Relaxed structures from a DFT study of Be on C's site next to S on C's site in C (Fd-3m)

They can include metastable forms and reference structures, such as a clean host or a free molecule. Learned potentials proposed many of the starting structures, and made any amorphous part.

A periodic cell (BeC254S, charge -1, net moment 1 μB), relaxed in DD-r2SCAN (17.3% exact exchange):
256
Lattice="-7.0916 7.0916 7.0916 7.0916 -7.0916 7.0916 7.0916 7.0916 -7.0916" pbc="T T T"
C 7.086 5.322 -5.319
C 5.318 7.093 -5.319
C 6.202 4.433 -4.432
C 4.434 6.208 -4.432
C 3.548 3.545 -3.546
C 7.085 3.547 -3.546
C 5.317 5.32 -3.545
C 3.551 7.097 -3.544
C 2.662 2.66 -2.659
C 9.732 2.655 -2.652
C 4.432 4.43 -2.662
C 7.97 4.436 -2.661
C 2.667 6.211 -2.661
C 6.202 6.208 -2.658
C 4.433 7.98 -2.657
C 2.661 9.75 -2.657
C 3.546 1.773 -1.773
C 7.087 1.773 -1.773
C 1.782 3.549 -1.77
C 5.318 3.543 -1.776
C 8.854 3.545 -1.77
C 3.548 5.316 -1.776
C 7.088 5.319 -1.774
C 5.316 7.093 -1.77
C 3.544 8.864 -1.77
C 1.772 10.635 -1.771
C 2.661 0.888 -0.886
C 6.204 0.89 -0.888
C 9.734 0.89 -0.872
C 0.906 2.656 -0.869
C 4.432 2.659 -0.887
C 7.972 2.659 -0.883
C 2.662 4.43 -0.886
C 6.203 4.426 -0.892
C 0.884 6.206 -0.886
C 4.43 6.194 -0.893
C 2.653 7.972 -0.891
C 3.547 0.005 -0.002
C 7.095 0.009 -0.001
C 10.637 -0.001 0.004
C 1.783 1.775 0.01
C 5.318 1.775 0
C 8.857 1.773 0.008
C 0.001 3.545 0.004
C 3.547 3.544 0.002
C 7.09 3.544 -0.001
C 1.768 5.311 0
C 5.32 5.306 -0.009
C 3.537 7.068 -0.014
C 1.746 8.858 -0.018
C 2.658 -0.879 0.885
C 6.217 -0.868 0.884
C 9.756 -0.882 0.889
C 13.295 -0.887 0.887
C 0.886 0.888 0.887
C 4.433 0.891 0.887
C 7.978 0.894 0.891
C 11.525 0.888 0.885
C 2.664 2.657 0.892
C 6.205 2.66 0.887
C 9.751 2.66 0.886
C 0.881 4.426 0.889
C 4.432 4.427 0.885
C 7.979 4.428 0.885
C 2.648 6.189 0.886
C 6.2 6.186 0.871
C 4.411 7.945 0.872
C 0.868 7.966 0.884
C 2.612 9.732 0.866
C 0.879 11.525 0.885
C 3.394 8.753 1.707
C 3.547 -1.755 1.771
C 10.641 -1.772 1.775
C 7.128 -1.735 1.774
C 1.769 0.005 1.773
C 5.323 0.009 1.772
C 8.876 0.013 1.775
C -0.002 1.773 1.773
C 3.548 1.775 1.776
C 7.092 1.776 1.775
C 10.641 1.775 1.773
C 1.771 3.542 1.775
C 5.319 3.544 1.773
C 8.868 3.544 1.773
C -0.014 5.307 1.775
C 3.543 5.311 1.774
C 7.096 5.31 1.77
C -1.777 7.091 1.775
C 1.735 7.054 1.774
C 5.332 7.067 1.761
C -0.01 8.86 1.772
C -1.776 10.635 1.776
C 1.754 10.635 1.771
C 9.757 -2.655 2.66
C 2.63 -2.63 2.658
C 6.257 -2.599 2.66
C 0.875 -0.876 2.66
C 4.435 -0.874 2.659
C 8 -0.864 2.659
C -0.89 0.889 2.66
C 2.658 0.889 2.66
C 6.207 0.893 2.66
C 9.758 0.894 2.66
C -2.658 2.658 2.66
C 0.883 2.657 2.66
C 4.433 2.659 2.66
C 7.98 2.661 2.66
C -0.895 4.425 2.66
C 2.655 4.425 2.66
C 6.206 4.429 2.659
C -2.661 6.203 2.66
C 0.863 6.182 2.659
C 4.429 6.197 2.662
C 2.598 7.925 2.66
C -0.893 7.976 2.66
C -2.66 9.749 2.66
C 0.874 9.748 2.659
C 1.753 -1.754 3.542
C 5.327 -1.754 3.544
C 8.881 -1.758 3.548
C -0.007 0.006 3.546
C 3.544 0.006 3.546
C 7.097 0.009 3.545
C -1.774 1.773 3.548
C 1.771 1.774 3.546
C 5.319 1.775 3.545
C 8.867 1.776 3.547
C -3.542 3.541 3.547
C -0.006 3.54 3.547
C 3.546 3.543 3.545
C 7.093 3.545 3.546
C -1.776 5.316 3.547
C 1.757 5.301 3.548
C 5.318 5.315 3.546
C -3.546 7.09 3.546
C -0.009 7.086 3.545
C -1.776 8.864 3.545
C 1.753 8.856 3.544
C 3.468 -3.468 3.579
C 7.124 -3.52 3.563
C 3.52 7.059 3.563
C 4.436 -2.641 4.44
C 8.002 -2.639 4.431
C 2.655 -0.879 4.431
C 6.209 -0.877 4.435
C 0.883 0.889 4.434
C 4.433 0.89 4.431
C 7.978 0.89 4.431
C -0.889 2.658 4.435
C 2.661 2.659 4.43
C 6.203 2.659 4.43
C -2.659 4.431 4.435
C 0.88 4.424 4.431
C 4.431 4.429 4.432
C 7.981 4.429 4.433
C -4.43 6.201 4.433
C -0.891 6.204 4.431
C 2.638 6.18 4.431
C 6.206 6.2 4.429
C -2.66 7.98 4.43
C 0.876 7.973 4.435
C -0.89 9.75 4.431
C 6.285 -4.353 4.503
C 4.352 7.897 4.503
C 7.114 -5.299 5.335
C 5.337 -3.531 5.331
C 3.546 -1.763 5.322
C 7.095 -1.766 5.321
C 1.772 0.003 5.318
C 5.318 0.004 5.319
C 8.864 0 5.316
C -0.002 1.775 5.322
C 3.548 1.773 5.316
C 7.085 1.774 5.314
C -1.773 3.547 5.322
C 1.775 3.543 5.315
C 5.318 3.545 5.318
C -3.544 5.319 5.32
C -0.001 5.319 5.316
C 3.542 5.309 5.322
C 7.09 5.317 5.317
C -5.318 7.092 5.317
C -1.774 7.097 5.314
C 1.766 7.087 5.321
C 5.298 7.069 5.335
C 3.53 8.846 5.331
C 4.433 -4.434 6.2
C 2.659 -2.66 6.204
C 6.201 -2.643 6.219
C 0.886 -0.886 6.203
C 4.432 -0.881 6.208
C -0.889 0.889 6.212
C 2.665 0.888 6.2
C 6.201 0.887 6.204
C -2.661 2.66 6.21
C 0.897 2.661 6.198
C 4.432 2.659 6.205
C 7.965 2.656 6.197
C -4.432 4.431 6.211
C -0.881 4.438 6.2
C 2.661 4.429 6.205
C 6.203 4.43 6.206
C -2.657 6.217 6.197
C 0.885 6.207 6.206
C 4.435 6.185 6.222
C 7.089 -7.09 7.09
C 5.319 -5.319 7.088
C 3.547 -3.548 7.089
C 1.773 -1.774 7.09
C 5.318 -1.766 7.1
C 0.001 -0.002 7.09
C 3.547 0.001 7.091
C 7.082 -0.003 7.091
C -1.782 1.782 7.105
C 1.785 1.771 7.082
C 5.316 1.773 7.091
C -3.542 3.542 7.099
C 3.547 3.544 7.093
C 7.086 3.544 7.09
C 0.023 3.554 7.078
C -5.321 5.32 7.093
C -1.767 5.345 7.074
C 1.78 5.323 7.091
C 5.316 5.308 7.101
C 6.203 -4.434 7.977
C 4.431 -2.66 7.978
C 2.663 -0.888 7.977
C 6.197 -0.887 7.983
C 0.905 0.891 7.963
C 4.431 0.886 7.979
C -0.854 2.68 7.963
C 2.664 2.659 7.977
C 6.2 2.658 7.978
C 0.902 4.443 7.977
C 4.434 4.427 7.984
C -2.641 4.479 7.957
C -1.662 3.697 8.798
C 5.316 -3.55 8.865
C 3.547 -1.777 8.864
C 1.781 -0.005 8.862
C 0.024 1.76 8.853
C 3.547 1.772 8.865
C 1.78 3.548 8.866
C -0.799 0.798 9.677
S -2.594 2.593 9.686
C 2.667 -2.668 9.753
C 0.911 -0.912 9.754
C 2.662 0.885 9.751
C 0.894 2.662 9.753
C 1.787 -1.788 10.635
C 0.029 -0.03 10.615
C 1.776 1.773 10.637
Be -1.622 1.622 10.778
C 0.891 0.885 11.521
C 0.885 -0.886 13.295
C -0.888 0.887 13.294

A periodic cell (BeC254S), relaxed in r2SCAN:
256
Lattice="-7.1201 7.1201 7.1201 7.1201 -7.1201 7.1201 7.1201 7.1201 -7.1201" pbc="T T T"
C 6.228 6.228 -6.226
C 7.118 5.341 -5.338
C 5.339 7.12 -5.337
C 6.228 4.45 -4.449
C 4.45 6.23 -4.449
C 7.116 3.561 -3.559
C 5.339 5.34 -3.561
C 3.561 7.122 -3.56
C 2.674 2.671 -2.669
C 6.227 2.67 -2.671
C 4.449 4.447 -2.673
C 8 4.454 -2.667
C 2.673 6.232 -2.672
C 6.227 6.232 -2.671
C 4.449 8.011 -2.671
C 2.669 9.79 -2.67
C 9.761 2.689 -2.65
C 3.561 1.78 -1.78
C 7.115 1.781 -1.778
C 10.647 1.784 -1.751
C 1.788 3.563 -1.777
C 5.338 3.558 -1.782
C 8.877 3.559 -1.76
C 3.561 5.335 -1.787
C 7.115 5.341 -1.78
C 5.338 7.119 -1.784
C 3.558 8.9 -1.782
C 2.673 0.89 -0.887
C 6.227 0.892 -0.891
C 9.773 0.888 -0.873
C 0.907 2.672 -0.871
C 4.45 2.669 -0.89
C 7.996 2.673 -0.879
C 2.672 4.449 -0.89
C 6.226 4.446 -0.892
C 0.889 6.233 -0.89
C 4.446 6.219 -0.903
C 2.665 8.007 -0.898
C 0.002 -0.003 0.006
C 3.56 0.001 0
C 7.118 0.004 0
C 10.676 -0.003 0.009
C 1.788 1.78 0.009
C 5.338 1.78 0.001
C 8.889 1.782 0.01
C 0.002 3.563 0.009
C 3.56 3.558 0
C 7.112 3.558 0.005
C 1.778 5.337 -0.001
C 5.337 5.331 -0.009
C 3.559 7.1 -0.022
C 1.759 8.901 -0.019
C 2.671 -0.89 0.892
C 6.232 -0.882 0.886
C 9.79 -0.89 0.894
C 0.891 0.89 0.894
C 4.449 0.891 0.89
C 8.006 0.893 0.894
C 11.568 0.889 0.895
C -0.891 2.671 0.895
C 2.673 2.669 0.895
C 6.225 2.67 0.893
C 9.787 2.67 0.895
C 0.889 4.449 0.894
C 4.449 4.446 0.889
C 8.009 4.447 0.891
C -0.894 6.233 0.894
C 2.664 6.223 0.886
C 6.231 6.213 0.875
C 0.88 8.007 0.886
C 4.429 7.99 0.863
C -0.892 9.79 0.89
C 2.648 9.769 0.869
C 0.889 11.568 0.892
C 5.335 7.091 1.748
C 3.481 8.814 1.702
C 3.561 -1.777 1.782
C 7.139 -1.758 1.781
C 10.681 -1.78 1.782
C 1.778 0.001 1.782
C 5.339 0.002 1.78
C 8.904 0.007 1.783
C -0.001 1.78 1.783
C 3.56 1.78 1.782
C 7.117 1.781 1.783
C 10.679 1.782 1.783
C -1.783 3.56 1.783
C 1.779 3.558 1.782
C 5.337 3.557 1.781
C 8.899 3.559 1.782
C -0.008 5.335 1.783
C 3.555 5.333 1.776
C 7.122 5.331 1.778
C -1.782 7.122 1.783
C 1.757 7.1 1.781
C -0.004 8.9 1.78
C -1.781 10.679 1.782
C 1.776 10.678 1.782
C 9.793 -2.668 2.67
C 2.648 -2.649 2.691
C 6.249 -2.642 2.651
C 0.879 -0.88 2.673
C 4.449 -0.887 2.67
C 8.02 -0.877 2.668
C -0.894 0.893 2.672
C 2.669 0.891 2.671
C 6.228 0.891 2.67
C 9.792 0.894 2.671
C -2.671 2.67 2.672
C 0.889 2.669 2.671
C 4.449 2.669 2.67
C 8.009 2.669 2.671
C -0.895 4.447 2.671
C 2.667 4.446 2.67
C 6.23 4.445 2.669
C -2.671 6.23 2.671
C 0.876 6.219 2.668
C 4.447 6.218 2.668
C -0.893 8.011 2.67
C 2.641 7.99 2.651
C -2.67 9.79 2.67
C 0.886 9.79 2.67
C 3.481 -3.482 3.647
C 7.148 -3.528 3.556
C 1.759 -1.761 3.559
C 5.338 -1.774 3.56
C 8.908 -1.77 3.559
C -0.007 0.006 3.559
C 3.558 0.002 3.561
C 7.12 0.004 3.559
C -1.782 1.781 3.56
C 1.779 1.78 3.559
C 5.338 1.78 3.559
C 8.899 1.781 3.56
C -3.56 3.559 3.561
C -0.003 3.558 3.56
C 3.559 3.557 3.559
C 7.119 3.558 3.56
C -1.782 5.34 3.56
C 1.769 5.331 3.559
C 5.338 5.332 3.56
C -3.559 7.12 3.56
C -0.005 7.119 3.559
C 3.527 7.091 3.556
C -1.781 8.901 3.559
C 1.773 8.901 3.56
C -3.558 10.68 3.559
C 6.228 -0.886 4.45
C 0.887 0.892 4.449
C 4.449 0.891 4.449
C 8.007 0.891 4.448
C -0.892 2.67 4.449
C 2.672 2.67 4.447
C 6.226 2.669 4.448
C -2.671 4.45 4.45
C 0.886 4.446 4.448
C -0.893 6.232 4.448
C -2.67 8.013 4.448
C 0.884 8.011 4.45
C 6.315 -4.378 4.536
C 8.026 -2.654 4.453
C 4.429 -2.642 4.471
C 2.665 -0.882 4.453
C 4.448 4.445 4.451
C 8.011 4.446 4.45
C -4.447 6.228 4.45
C 2.653 6.213 4.453
C 6.23 6.218 4.452
C 4.377 7.924 4.536
C 7.121 -1.772 5.342
C 1.778 0.004 5.34
C 5.338 0.004 5.342
C 8.898 0.001 5.336
C 0 1.781 5.336
C 3.561 1.781 5.338
C 7.113 1.781 5.335
C -1.781 3.561 5.338
C 1.784 3.558 5.333
C 5.339 3.558 5.34
C 8.898 3.558 5.339
C -3.56 5.341 5.339
C -0.002 5.341 5.336
C 3.556 5.331 5.343
C 7.122 5.335 5.343
C -5.336 7.117 5.343
C -1.782 7.126 5.335
C 1.771 7.118 5.342
C 7.149 -5.338 5.371
C 5.335 -3.528 5.369
C 3.559 -1.758 5.36
C 5.337 7.09 5.371
C 6.23 -6.231 6.243
C 4.447 -4.448 6.243
C 2.664 -2.665 6.237
C 6.231 -2.654 6.247
C 0.889 -0.89 6.228
C 4.446 -0.877 6.241
C -0.892 0.891 6.226
C 2.673 0.893 6.228
C 6.227 0.891 6.229
C -2.671 2.67 6.228
C 0.9 2.673 6.217
C 4.45 2.669 6.23
C 7.999 2.667 6.22
C -4.449 4.448 6.231
C 2.67 4.447 6.23
C 6.228 4.446 6.233
C -0.888 4.454 6.222
C -6.229 6.228 6.233
C -2.668 6.24 6.22
C 0.886 6.23 6.231
C 4.447 6.212 6.249
C 5.338 -5.339 7.128
C 3.555 -3.556 7.127
C 1.778 -1.779 7.123
C 5.337 -1.77 7.13
C 0.001 -0.002 7.112
C 3.561 0.007 7.125
C 7.115 0.001 7.12
C -1.782 1.781 7.114
C 1.788 1.782 7.111
C 5.339 1.781 7.121
C -3.559 3.558 7.118
C 0.019 3.559 7.098
C 3.561 3.559 7.121
C 7.118 3.558 7.12
C -5.339 5.338 7.123
C 1.782 5.341 7.119
C 5.339 5.331 7.129
C -1.782 5.359 7.101
C 4.449 -2.668 8.015
C 2.672 -0.89 8.011
C 0.905 0.888 7.995
C 4.449 0.894 8.013
C -0.871 2.69 7.983
C 2.673 2.67 8.009
C 4.45 4.446 8.015
C -2.65 4.471 7.989
C 0.896 4.455 8.006
C -1.695 3.638 8.822
C 3.56 -1.78 8.902
C 1.788 -0.003 8.898
C 0.028 1.784 8.868
C 3.562 1.782 8.901
C 1.786 3.564 8.896
Be -2.833 2.832 9.628
C -0.805 0.804 9.718
C 2.673 -2.674 9.791
C 0.907 -0.909 9.788
C 2.674 0.889 9.79
C 0.901 2.672 9.788
S -1.819 1.818 10.643
C 1.788 -1.789 10.68
C 0.029 -0.03 10.678
C 1.787 1.781 10.68
C 0.901 0.889 11.572
